{"formula": "ScNbFeGe2", "sg": "C2/m, monoclinic", "xc": "HSE06", "remark": "doubtful: it includes the strain energy of another functional's geometry", "formation energy per atom [eV per atom]": -0.27}
{"formula": "V6FeIr", "sg": "Pm-3, cubic", "case": "neutral nitrogen at an interstitial site, 32-atom supercell", "xc": "HSE06", "density of states within about 0.4 eV of the Fermi energy [states/eV per atom]": 0.476}
{"formula": "PtPd2Te3Se3", "case": "neutral palladium on the tellurium site in a sheet, vs. pure elements, 36 atoms/cell", "xc": "HSE06", "E_f [eV]": 1.12}
{"formula": "Ba3Mg4Zn4", "sg": "I-42m", "case": "La substituting for Ba, 1 in 9", "xc": "PET-OMat-S (machine-learned potential)", "substitutional energy [eV]": 0.16}
{"formula": "Ni2V2O7", "sg": "C2/c, monoclinic", "xc": "r²SCAN", "remark": "not the ground state", "bulk elastic modulus [GPa]": 97}
{"formula": "Cu3Au-type Mg3In", "xc": "r²SCAN", "length of lattice vector a [Å]": 4.455, "density [g/cm³]": 3.525, "avg. NN distance rNN [Å]": 3.150, "mean Mg–neighbor distance (12 nearest neighbors) [Å]": 3.150}
{"formula": "LaNiRhSn2", "sg": "P4/nmm, tetragonal", "case": "neutral rhodium vacancy, 30-atom supercell", "xc": "r²SCAN", "density of states within about 0.4 eV of the Fermi energy [states/eV per atom]": 0.551}
{"formula": "LaPtPdIn", "sg": "P-6m2, hexagonal", "xc": "PET-MAD-S 1.6 (machine-learned potential)", "single-crystal elastic constant C44 [GPa]": 29.47, "Poisson's ratio from the Hill-averaged bulk and shear moduli": 0.335, "polycrystalline longitudinal sound velocity [km/s]": 3.490, "aggregate shear-wave velocity VS [km/s]": 1.737, "elastic-constant Debye temperature TD [K]": 207.3}
{"formula": "Sc2Se3", "sg": "C2/c", "case": "neutral Se interstitial, 30-atom cell, Se-rich", "xc": "SCAN+rVV10", "remark": "doubtful: it includes the strain energy of another functional's geometry", "E_f [eV]": 1.25}
{"formula": "Cs3AuO", "sg": "P6_3/mmc, hexagonal", "case": "(10-10) surface plane, 20.1 Å thick film", "xc": "HSE06", "electron affinity χ [eV]": 1.16}
{"formula": "Na2TeF6", "sg": "P312, trigonal", "xc": "HSE06", "calculated bandgap [eV]": 4.97}
{"formula": "HfSSe", "sg": "P1, triclinic", "case": "antimony incorporated on the selenium sublattice (site 1 of 5), 1 in every 10 substituted", "xc": "PBEsol", "remark": "doubtful", "net magnetic moment of the simulation cell (spin only) [Bohr magnetons]": 0.277, "largest atomic spin magnetic moment [Bohr magnetons]": 0.125}